Relaxed structures from a DFT study of interstitial O near the interface of amorphous HfO2 on amorphous InGaZn4O7

They can include metastable forms and reference structures, such as a clean host or a free molecule. Learned potentials proposed many of the starting structures, and made any amorphous part.

A periodic cell (Ga11Hf40In11O158Zn44, charge -2), relaxed in r2SCAN:
264
Lattice="11 0 0 0 11 0 0 0 26.5684" pbc="T T T"
O 4.469 8.585 0.125
O 9.629 9.532 0.328
O 10.948 7.157 0.543
O 2.972 6.505 0.644
In 1.435 2.582 0.824
O 6.822 9.024 0.983
Zn 7.384 7.159 1.092
Zn 0.058 10.815 1.096
O 1.9 10.005 1.18
O 6.185 5.615 1.28
Zn 5.932 1.793 1.419
Zn 2.9 8.405 1.409
O 1.318 4.554 1.469
O 5.146 10.99 1.509
In 8.127 10.534 1.631
O 10.831 1.78 1.909
Zn 4.435 6.055 1.963
Zn 10.137 8.223 2.045
Zn 3.291 0.082 2.092
O 7.761 1.511 2.281
O 2.582 1.862 2.446
O 5.34 3.285 2.502
Zn 5.546 9.184 2.544
O 8.849 4.237 2.576
Ga 9.264 2.468 2.682
Zn 6.878 4.389 2.659
O 9.974 10.189 2.7
O 8.522 7.367 2.771
O 4.215 7.841 2.87
Zn 1.472 5.219 3.226
O 3.466 5.436 3.581
Zn 0.906 1.881 3.676
In 3.7 3.216 3.692
O 0.123 6.512 3.737
O 7.019 9.954 3.668
O 3.954 10.584 3.967
In 9.057 5.736 4.088
Zn 5.752 0.246 4.394
O 9.944 2.014 4.397
O 1.707 3.541 4.42
Zn 8.216 8.63 4.42
Zn 9.962 10.963 4.489
O 7.059 4.923 4.559
Ga 3.59 7.046 4.609
O 2.151 8.348 4.593
O 1.292 0.356 5.029
O 5.013 2.093 5.003
Ga 0.446 7.784 5.03
O 10.118 9.04 5.046
Ga 2.691 10.048 5.134
Zn 6.326 3.426 5.442
O 8.204 7.137 5.699
O 5.023 7.447 5.696
Zn 1.015 4.657 5.898
O 10.025 4.933 5.858
Zn 9.523 3.021 6.04
Zn 6.477 6.178 6.053
O 2.432 6.02 6.185
O 9.097 0.055 6.26
O 5.991 10.909 6.408
Ga 1.174 1.299 6.611
Zn 5.311 9.046 6.744
Zn 4.639 1.362 6.755
O 7.682 2.591 6.767
O 0.388 2.908 6.928
O 5.364 4.562 6.859
O 0.271 7.616 6.868
O 3.245 9.561 6.875
Ga 7.608 0.691 6.989
Zn 10.093 9.546 7.049
In 9.442 6.514 7.338
O 2.85 1.228 7.418
Zn 3.691 5.249 7.445
Zn 2.048 7.584 7.686
O 0.477 0.011 7.78
O 7.612 5.56 8.048
In 6.587 3.701 8.415
O 6.296 8.399 8.351
Ga 2.56 10.488 8.448
O 5.223 2.087 8.492
O 9.336 8.481 8.6
Zn 0.595 3.834 8.694
O 7.628 0.364 8.787
O 10.587 5.472 8.79
O 3.565 6.85 8.816
O 2.557 4.16 8.877
O 1.709 8.954 9.119
Zn 3.294 2.368 9.189
Ga 0.247 0.875 9.429
Zn 4.569 8.419 9.447
Zn 5.694 0.607 9.637
In 6.684 6.501 9.629
O 4.177 10.316 9.566
In 7.66 9.402 9.742
O 10.614 2.529 9.779
O 2.035 0.82 9.882
O 5.33 4.902 10.049
In 10.869 8.868 10.105
O 10.103 10.819 10.342
O 7.352 3.136 10.43
In 3.286 5.503 10.437
Zn 8.234 1.373 10.452
Ga 10.228 5.871 10.507
O 8.382 6.11 10.916
O 5.978 8.015 10.859
O 4.078 2.114 11.027
O 0.441 7.122 11.085
O 6.866 10.998 11.105
Zn 5.564 3.362 11.356
O 8.878 8.842 11.422
In 3.319 10.977 11.508
Zn 10.751 2.589 11.739
Zn 8.376 4.264 11.663
O 10.392 4.509 11.751
O 1.597 9.847 12.005
O 2.271 4.587 12.062
O 3.653 6.902 12.078
Zn 1.993 7.986 12.126
Zn 9.444 10.563 12.193
O 9.083 1.551 12.293
Zn 2.735 2.655 12.378
Zn 8.267 7.399 12.537
Ga 5.12 7.938 12.58
O 4.692 9.738 12.605
Zn 6.373 10.762 12.941
O 1.005 1.843 12.961
Zn 0.576 5.428 13.057
O 5.132 4.011 13.164
O 3.713 0.952 13.446
O 6.515 7.01 13.41
O 8.17 4.078 13.582
Zn 3.468 5.12 13.594
Zn 1.045 10.852 13.682
O 6.541 1.603 13.785
O 1.384 7.11 13.759
Ga 8.278 2.242 13.863
O 9.516 6.658 13.869
O 10.187 9.944 13.857
Zn 6.467 5.072 13.987
Zn 10.737 8.099 14.307
O 7.159 9.565 14.271
O 2.943 3.208 14.383
O 10.938 4.274 14.632
Zn 4.065 10.26 14.581
Hf 4.801 2.231 14.661
O 4.505 8.185 14.714
O 2.192 9.711 14.903
Hf 1.128 2.684 14.967
O 9.331 1.518 15.185
Hf 9.272 5.241 15.326
O 3.111 5.741 15.422
Hf 2.572 7.697 15.418
Hf 8.739 10.307 15.355
Hf 6.498 7.83 15.521
O 0.981 0.837 15.562
O 7.259 5.878 15.607
O 4.757 0.684 16.01
O 5.113 3.757 16.028
O 0.635 7.927 16.138
O 8.462 8.332 16.103
O 8.206 3.742 16.24
O 7.523 0.462 16.505
O 10.243 9.986 16.607
O 1.84 3.292 16.793
Hf 1.308 10.266 16.846
O 5.388 6.564 17.015
O 5.862 9.101 16.984
Hf 3.399 4.605 17.102
O 9.815 6.009 17.102
Hf 8.729 2.044 17.236
O 2.889 8.752 17.198
Hf 6.615 4.706 17.384
Hf 10.096 8.011 17.454
Hf 5.848 0.066 17.646
O 1.96 0.688 18.042
O 10.269 3.499 18.057
Hf 4.463 7.905 18.197
O 10.184 1.018 18.275
O 7.257 2.87 18.344
O 2.978 6.202 18.274
Hf 0.926 2.29 18.509
O 4.899 4.254 18.492
O 0.318 9.379 18.633
O 7.706 5.798 18.738
O 8.741 8.653 18.888
O 7.541 0.317 18.962
O 4.763 9.861 18.96
O 5.09 1.474 19.184
O 2.342 3.781 19.198
Hf 9.597 5.099 19.178
O 0.293 6.814 19.268
Hf 9.388 10.584 19.545
O 5.658 7.398 19.811
Hf 4.207 3.215 20.09
Hf 1.866 5.657 20.063
Hf 7.246 1.982 20.332
Hf 7.678 7.667 20.288
Hf 1.116 8.77 20.341
O 8.694 3.621 20.375
O 0.684 1.973 20.507
O 2.813 7.572 20.516
O 2.417 10.319 20.488
Hf 4.378 10.957 20.543
O 10.997 4.652 20.71
O 9.026 1.099 20.836
O 9.018 6.395 20.924
O 10.924 10.341 21.034
O 5.922 3.406 21.092
O 3.373 1.647 21.214
O 3.599 4.999 21.155
O 8.373 9.5 21.238
O 6.195 0.498 21.403
Hf 10.072 2.72 21.554
Hf 4.704 7.37 21.648
Hf 1.63 0.667 21.869
O 4.72 9.437 21.88
O 10.998 8.006 22.004
O 6.711 7.992 22.138
O 1.446 5.977 22.271
Hf 10.27 5.885 22.469
O 7.858 2.509 22.638
O 5.774 5.866 22.583
Hf 6.583 10.046 22.742
Hf 9.865 9.845 22.777
O 10.871 1.148 22.916
O 1.782 3.287 22.975
Hf 6.579 4.054 22.97
O 1.881 9.733 22.956
Hf 2.998 4.72 23.134
O 10.333 3.935 23.174
O 3.574 7.241 23.333
O 8.293 5.459 23.415
Hf 1.542 7.782 23.453
O 4.653 3.481 23.612
O 8.306 10.865 23.56
O 8.834 8.232 23.699
O 2.334 1.008 23.829
Hf 7.116 7.05 24.058
O 5.775 0.573 24.194
O -0.001 6.652 24.415
Hf 0.593 2.434 24.48
O 6.085 8.874 24.507
O 10.956 9.481 24.49
Hf 7.781 1.492 24.67
Hf 4.089 1.891 24.844
Zn 9.192 4.128 24.887
O 2.515 5.628 24.886
O 7.225 3.567 24.963
O 9.577 2.097 25.067
Hf 1.895 10.416 25.092
O 5.607 6.066 25.187
O 2.2 8.37 25.287
Hf 3.938 7.144 25.458
O 2.444 2.87 25.611
Hf 9.841 8.073 25.559
O 3.742 0.015 25.725
O 0.048 4.092 25.738
O 8.173 6.964 25.866
O 0.788 0.854 26.011
Hf 5.624 10.174 26.099
O 7.308 0.417 26.337
O 5.166 2.596 26.339
Zn 5.945 4.405 26.262
Hf 1.108 5.691 26.4

A periodic cell (Ga11Hf40In11O158Zn44, charge -1, net moment 1 μB), relaxed in r2SCAN:
264
Lattice="11 0 0 0 11 0 0 0 26.5684" pbc="T T T"
O 4.48 8.613 0.097
O 9.638 9.671 0.295
O 2.974 6.524 0.634
O 10.954 7.21 0.57
In 1.427 2.599 0.818
O 6.853 9.027 0.915
Zn 0.085 10.818 1.041
Zn 7.378 7.148 1.076
O 1.903 10.031 1.214
O 6.189 5.598 1.289
Zn 2.89 8.43 1.324
Zn 5.951 1.8 1.397
O 5.15 0.004 1.488
O 1.323 4.571 1.463
In 8.131 10.527 1.597
O 10.835 1.737 1.932
Zn 4.418 6.021 1.915
Zn 3.301 0.107 2.082
Zn 10.218 8.041 2.209
O 7.777 1.477 2.297
O 2.58 1.885 2.448
Zn 5.571 9.224 2.442
O 5.346 3.271 2.522
O 8.849 4.197 2.632
Ga 9.269 2.432 2.712
Zn 6.875 4.385 2.678
O 10.058 10.083 2.673
O 8.476 7.325 2.769
O 4.274 7.865 2.771
Zn 1.488 5.205 3.231
O 3.468 5.487 3.617
O 7.021 9.965 3.615
Zn 0.93 1.868 3.678
In 3.705 3.221 3.707
O 0.12 6.508 3.68
O 3.941 10.584 3.95
In 9.016 5.733 4.109
Zn 5.741 0.233 4.377
O 9.935 1.935 4.436
O 1.704 3.546 4.432
Ga 3.733 7.179 4.444
Zn 8.116 8.62 4.427
Zn 10.011 10.934 4.517
O 7.035 4.908 4.595
O 2.211 8.331 4.601
O 10.146 8.965 4.621
O 1.253 0.328 5.04
O 4.987 2.075 5.014
Ga 0.507 7.755 4.976
Ga 2.701 10.065 5.143
Zn 6.305 3.396 5.461
O 8.189 7.166 5.705
O 5.033 7.442 5.69
Zn 0.958 4.595 5.942
O 9.975 4.943 5.858
Zn 9.487 3.034 6.044
Zn 6.465 6.151 6.098
O 8.972 10.711 6.174
O 2.182 5.985 6.442
O 5.982 10.883 6.38
Ga 1.146 1.303 6.62
O 7.689 2.504 6.747
Zn 4.612 1.305 6.755
O 0.106 7.822 6.765
Zn 5.304 9.035 6.77
O 0.337 2.902 6.935
O 5.319 4.543 6.875
O 3.301 9.635 6.859
Ga 7.62 0.599 6.966
Zn 10.106 9.55 7.236
O 2.812 1.229 7.424
In 9.402 6.533 7.352
Zn 3.643 5.238 7.46
O 0.346 0.081 7.769
Zn 1.858 7.449 7.784
O 7.591 5.526 8.019
In 6.554 3.661 8.421
O 6.295 8.357 8.352
Ga 2.58 10.453 8.449
O 5.216 2.031 8.485
Zn 0.606 3.851 8.708
O 9.343 8.423 8.714
O 7.651 0.305 8.769
O 10.655 5.543 8.754
O 2.558 4.119 8.917
O 3.522 6.838 8.87
O 1.595 8.957 9.01
Zn 3.291 2.336 9.198
Ga 0.237 0.888 9.447
Zn 4.573 8.372 9.456
Zn 5.7 0.562 9.633
In 6.685 6.467 9.631
O 4.169 10.267 9.574
O 10.633 2.551 9.791
In 7.658 9.359 9.787
O 2.03 0.76 9.868
O 5.338 4.867 10.049
In 10.895 8.908 10.26
Zn 8.245 1.348 10.438
O 7.357 3.111 10.414
O 10.083 10.852 10.374
In 3.293 5.466 10.463
Ga 10.243 5.886 10.486
O 8.396 6.107 10.894
O 6.003 7.998 10.866
O 4.076 2.083 11.027
O 0.476 7.098 11.102
O 6.87 10.984 11.103
Zn 5.574 3.325 11.37
O 8.896 8.852 11.48
In 3.311 10.957 11.517
Zn 8.384 4.254 11.649
O 10.393 4.516 11.727
Zn 10.75 2.598 11.756
O 1.568 9.79 11.955
O 2.265 4.57 12.079
O 3.684 6.869 12.105
Zn 2.033 7.944 12.16
Zn 9.4 10.598 12.236
O 9.071 1.572 12.299
Zn 2.74 2.641 12.384
Zn 8.282 7.38 12.551
Ga 5.137 7.929 12.594
O 4.691 9.723 12.594
Zn 6.362 10.765 12.947
O 1.009 1.814 12.953
Zn 0.556 5.433 13.059
O 5.132 3.999 13.162
O 3.712 0.933 13.445
O 6.531 7.003 13.418
O 8.167 4.085 13.57
Zn 3.469 5.113 13.601
Zn 1.042 10.839 13.676
O 6.537 1.605 13.782
O 1.389 7.098 13.781
Ga 8.271 2.254 13.877
O 9.541 6.647 13.87
O 10.196 9.947 13.868
Zn 6.466 5.065 13.992
Zn 10.744 8.101 14.322
O 7.162 9.57 14.271
O 2.943 3.193 14.384
O 10.93 4.257 14.621
Zn 4.068 10.253 14.593
Hf 4.798 2.228 14.667
O 4.514 8.186 14.715
O 2.189 9.699 14.881
Hf 1.125 2.674 14.966
O 9.336 1.52 15.186
Hf 9.278 5.238 15.333
O 3.119 5.737 15.424
Hf 2.58 7.693 15.431
Hf 8.742 10.31 15.361
Hf 6.505 7.83 15.528
O 0.988 0.829 15.562
O 7.267 5.878 15.61
O 4.753 0.68 16.012
O 5.115 3.754 16.028
O 8.47 8.331 16.101
O 8.205 3.737 16.232
O 0.646 7.937 16.152
O 7.52 0.471 16.498
O 10.243 9.991 16.616
O 1.834 3.294 16.787
Hf 1.312 10.268 16.848
O 5.395 6.575 17.015
O 5.872 9.106 16.988
Hf 3.398 4.603 17.103
O 9.825 6.013 17.104
Hf 8.728 2.044 17.241
O 2.902 8.771 17.193
Hf 6.619 4.715 17.384
Hf 10.102 8.018 17.46
Hf 5.852 0.072 17.645
O 1.963 0.693 18.043
O 10.268 3.506 18.061
Hf 4.47 7.916 18.198
O 10.193 1.026 18.272
O 7.266 2.892 18.349
O 2.977 6.213 18.262
Hf 0.931 2.297 18.503
O 4.903 4.268 18.49
O 0.325 9.391 18.637
O 7.713 5.816 18.74
O 8.747 8.67 18.89
O 7.557 0.342 18.951
O 4.774 9.869 18.964
O 5.099 1.486 19.182
O 2.349 3.795 19.188
Hf 9.601 5.105 19.178
O 0.301 6.832 19.275
Hf 9.399 10.599 19.543
O 5.664 7.403 19.811
Hf 4.212 3.228 20.086
Hf 1.876 5.674 20.052
Hf 7.253 1.997 20.329
Hf 7.684 7.672 20.279
Hf 1.122 8.779 20.343
O 8.695 3.639 20.383
O 0.687 1.991 20.506
O 2.824 7.583 20.507
O 2.426 10.328 20.49
Hf 4.386 10.971 20.541
O 0.002 4.669 20.715
O 9.034 1.115 20.835
O 9.029 6.409 20.923
O 10.932 10.355 21.035
O 5.926 3.421 21.091
O 3.376 1.663 21.205
O 3.6 5.013 21.152
O 8.377 9.519 21.244
O 6.205 0.512 21.397
Hf 10.076 2.736 21.554
Hf 4.713 7.388 21.646
Hf 1.635 0.686 21.853
O 4.736 9.449 21.876
O 10.996 8.025 22.019
O 6.729 7.995 22.131
O 1.446 6.003 22.28
Hf 10.278 5.9 22.46
O 7.867 2.525 22.641
O 5.77 5.885 22.599
Hf 6.607 10.052 22.719
Hf 9.874 9.869 22.778
O 10.88 1.163 22.919
O 1.786 3.316 22.969
Hf 6.583 4.074 22.961
O 1.889 9.75 22.959
Hf 3.005 4.744 23.128
O 10.341 3.951 23.18
O 3.573 7.264 23.33
O 8.303 5.481 23.409
Hf 1.536 7.798 23.466
O 4.659 3.505 23.612
O 8.313 10.886 23.562
O 8.839 8.269 23.724
O 2.35 1.04 23.809
Hf 7.136 7.07 24.059
O 5.778 0.592 24.193
Hf 0.598 2.465 24.469
O 10.998 6.686 24.454
O 6.088 8.89 24.486
O 10.97 9.503 24.494
Hf 7.792 1.518 24.657
Hf 4.091 1.919 24.838
Zn 9.194 4.152 24.884
O 2.512 5.657 24.883
O 7.229 3.588 24.955
O 9.585 2.12 25.072
Hf 1.906 10.445 25.05
O 5.626 6.095 25.204
O 2.21 8.402 25.294
Hf 3.953 7.166 25.435
O 2.444 2.896 25.607
Hf 9.846 8.127 25.589
O 3.741 0.04 25.717
O 0.048 4.117 25.747
O 8.201 6.979 25.872
O 0.809 0.88 26.003
Hf 5.629 10.207 26.048
Zn 5.951 4.417 26.248
O 7.289 0.466 26.339
O 5.16 2.622 26.346
Hf 1.101 5.722 26.387

A periodic cell (Ga11Hf40In11O158Zn44), relaxed in r2SCAN:
264
Lattice="11 0 0 0 11 0 0 0 26.5684" pbc="T T T"
O 4.34 8.576 0.228
O 10.953 7.106 0.548
O 2.934 6.457 0.685
O 9.705 9.464 0.85
In 1.414 2.493 0.861
O 6.731 8.883 0.967
Zn 0.126 10.784 1.008
Zn 7.354 7.052 1.118
O 6.169 5.512 1.315
Zn 5.901 1.731 1.458
O 1.252 4.458 1.493
Zn 2.803 8.334 1.512
O 1.818 9.943 1.503
In 7.97 10.431 1.605
O 5.123 10.938 1.554
Zn 4.423 5.993 1.982
O 10.86 1.518 2.055
Zn 3.28 0.032 2.182
Zn 10.175 7.902 2.178
O 7.771 1.367 2.332
O 2.603 1.842 2.481
O 5.348 3.221 2.519
Zn 5.503 9.09 2.54
Ga 9.279 2.314 2.726
O 8.871 4.079 2.679
Zn 6.899 4.311 2.693
O 8.438 7.222 2.781
O 4.199 7.761 2.914
Zn 1.465 5.149 3.236
O 3.446 5.38 3.623
O 7.023 9.908 3.598
Zn 0.967 1.817 3.731
In 3.722 3.183 3.735
O 0.11 6.489 3.657
O 10.237 9.156 3.91
O 3.97 10.568 4.032
In 9.035 5.672 4.115
Zn 5.78 0.213 4.377
O 9.931 1.861 4.502
O 1.707 3.499 4.458
Zn 8.204 8.655 4.456
O 7.067 4.866 4.609
Ga 3.592 7.005 4.637
O 2.17 8.336 4.588
Zn 10.119 10.928 4.714
Ga 0.383 7.942 4.772
O 5.036 2.049 5.018
O 1.251 0.276 5.103
Ga 2.719 10.011 5.184
Zn 6.369 3.348 5.483
O 8.266 7.17 5.671
O 5.034 7.361 5.731
Zn 1.041 4.675 5.922
O 10.041 4.945 5.863
Zn 9.558 3.047 6.087
Zn 6.519 6.129 6.09
O 8.89 10.38 6.114
O 2.381 6.085 6.258
O 6.002 10.835 6.383
Ga 1.175 1.343 6.644
O 0.082 7.926 6.581
O 7.763 2.412 6.733
Zn 5.361 8.973 6.743
Zn 4.671 1.296 6.759
Ga 7.683 0.493 6.937
O 0.451 2.986 6.932
O 5.348 4.494 6.876
O 3.285 9.475 6.897
In 9.461 6.564 7.328
O 2.85 1.123 7.393
Zn 10.196 9.562 7.379
Zn 3.713 5.299 7.48
Zn 1.99 7.669 7.548
O 0.096 0.297 7.717
O 7.627 5.521 7.974
O 6.349 8.344 8.348
In 6.583 3.65 8.416
O 5.229 2.015 8.495
Ga 2.661 10.46 8.471
Zn 0.642 3.887 8.719
O 10.691 5.575 8.734
O 7.7 0.272 8.752
O 3.49 6.904 8.838
O 9.4 8.386 8.761
O 1.454 9.091 8.844
O 2.606 4.151 8.877
Zn 3.319 2.363 9.202
Ga 0.237 0.934 9.449
Zn 4.635 8.363 9.45
Zn 5.747 0.546 9.62
In 6.737 6.465 9.604
O 4.196 10.256 9.594
O 2.043 0.786 9.83
O 10.674 2.606 9.817
In 7.709 9.348 9.805
O 5.343 4.901 10.019
In 10.947 8.948 10.322
Zn 8.269 1.361 10.428
O 7.369 3.127 10.403
In 3.288 5.52 10.442
O 10.103 10.886 10.392
Ga 10.282 5.925 10.467
O 8.43 6.133 10.879
O 6.052 8.002 10.857
O 4.074 2.11 11.035
O 0.541 7.114 11.086
O 6.904 10.994 11.097
Zn 5.575 3.366 11.358
O 8.938 8.876 11.508
In 3.329 10.996 11.528
Zn 8.411 4.28 11.637
O 10.413 4.564 11.727
Zn 10.765 2.642 11.776
O 1.585 9.806 11.923
O 2.281 4.609 12.065
O 3.713 6.901 12.091
Zn 2.071 7.969 12.182
O 9.079 1.613 12.293
Zn 9.412 10.639 12.251
Zn 2.74 2.683 12.388
Zn 8.299 7.395 12.555
Ga 5.169 7.959 12.575
O 4.711 9.748 12.582
Zn 6.377 10.79 12.946
O 1.018 1.838 12.968
Zn 0.56 5.474 13.067
O 5.143 4.028 13.152
O 6.545 7.036 13.423
O 3.71 0.949 13.455
O 8.176 4.122 13.56
Zn 3.487 5.144 13.592
Zn 1.051 10.881 13.691
O 6.54 1.628 13.778
O 1.393 7.139 13.788
Ga 8.27 2.291 13.864
O 9.555 6.682 13.885
O 10.214 9.987 13.878
Zn 6.476 5.094 13.987
Zn 10.754 8.142 14.338
O 7.165 9.599 14.283
O 2.95 3.225 14.383
O 10.934 4.292 14.634
Zn 4.081 10.278 14.605
Hf 4.803 2.248 14.669
O 4.52 8.229 14.727
O 2.187 9.739 14.884
Hf 1.137 2.714 14.982
O 9.319 1.54 15.176
Hf 9.287 5.281 15.35
O 3.118 5.776 15.411
Hf 2.585 7.734 15.436
Hf 8.744 10.34 15.368
Hf 6.502 7.858 15.538
O 0.988 0.875 15.595
O 7.268 5.911 15.614
O 4.768 0.707 16.019
O 5.11 3.788 16.009
O 8.47 8.366 16.123
O 8.204 3.773 16.221
O 0.651 7.968 16.172
O 7.539 0.475 16.539
O 10.252 10.027 16.622
O 1.846 3.332 16.805
Hf 1.316 10.305 16.87
O 5.37 6.585 17.017
O 5.872 9.117 17.016
Hf 3.397 4.65 17.09
O 9.831 6.057 17.13
Hf 8.738 2.081 17.214
O 2.907 8.803 17.201
Hf 6.602 4.716 17.366
Hf 10.097 8.068 17.47
Hf 5.854 0.083 17.667
O 10.264 3.535 18.023
O 1.945 0.73 18.081
Hf 4.462 7.934 18.21
O 10.156 1.059 18.305
O 7.233 2.853 18.309
O 2.97 6.236 18.281
Hf 0.91 2.336 18.522
O 4.881 4.263 18.477
O 7.682 5.791 18.716
O 0.314 9.442 18.664
O 8.752 8.688 18.932
O 7.507 0.289 19.01
O 4.747 9.889 18.983
O 5.098 1.497 19.215
O 2.313 3.812 19.233
Hf 9.557 5.112 19.161
O 0.327 6.907 19.343
Hf 9.385 10.623 19.567
O 5.664 7.438 19.838
Hf 4.189 3.241 20.077
Hf 1.869 5.696 20.074
Hf 7.213 1.987 20.311
O 8.668 3.626 20.318
Hf 7.671 7.732 20.327
Hf 1.068 8.771 20.373
O 0.623 2.018 20.529
O 2.806 7.616 20.545
O 2.398 10.32 20.532
Hf 4.36 10.982 20.562
O 10.953 4.698 20.715
O 8.989 1.107 20.863
O 8.995 6.419 20.894
O 5.905 3.425 21.088
O 3.621 5.06 21.138
O 10.887 10.359 21.082
O 3.326 1.677 21.178
O 8.356 9.536 21.321
O 6.173 0.522 21.442
Hf 9.977 2.746 21.588
Hf 4.695 7.427 21.66
Hf 1.581 0.705 21.807
O 4.699 9.472 21.925
O 10.929 8.021 22.086
O 6.703 8.005 22.183
O 1.439 6.007 22.274
Hf 10.269 5.911 22.406
O 7.924 2.596 22.603
O 5.699 5.888 22.659
Hf 6.581 10.083 22.774
Hf 6.617 4.088 22.928
Hf 9.828 9.929 22.868
O 10.888 1.221 22.959
O 1.904 3.416 23.033
O 1.704 9.745 22.996
Hf 3.155 4.843 23.138
O 10.374 3.971 23.193
O 3.541 7.227 23.342
O 8.298 5.549 23.365
Hf 1.51 7.743 23.476
O 4.707 3.499 23.649
O 8.26 10.972 23.62
O 2.373 1.056 23.767
O 8.756 8.363 23.846
Hf 7.085 7.078 24.109
O 5.737 0.582 24.216
Hf 0.724 2.556 24.425
O 10.944 6.727 24.469
O 5.939 8.836 24.528
O 10.811 9.647 24.708
Hf 4.099 1.9 24.839
Hf 7.632 1.508 24.863
O 9.61 2.091 24.938
O 7.283 3.652 24.914
Zn 9.198 4.229 24.856
O 2.472 5.681 24.892
Hf 1.843 10.459 24.979
O 5.576 6.102 25.267
O 2.18 8.442 25.275
Hf 3.898 7.168 25.496
Hf 9.833 8.097 25.643
O 3.658 0.032 25.747
O 2.508 2.893 25.683
O 0.034 4.071 25.725
O 8.196 6.943 25.904
O 0.818 0.905 26.023
Hf 5.486 10.107 26.113
Zn 5.998 4.391 26.25
O 7.206 0.182 26.337
O 9.055 2.007 26.313
O 5.384 2.488 26.269
Hf 1.104 5.633 26.43
